Sn_4 supported on CH3-passivated Si(111), every top-layer Si atom capped by a single CH3, most stable 3D or vertical isomer | r²SCAN+rVV10 | min. d(Sn–Sn), intracluster 2.82 angstrom | d_min(H_surf) 3.33 angstrom | net Bader charge of the cluster 0.04 e | cluster-projected net spin moment, Hirshfeld scheme 0.0 Bohr magnetons | binding energy of the cluster to the surface, relative to the free cluster in the same frozen geometry (positive if bound) 0.31 eV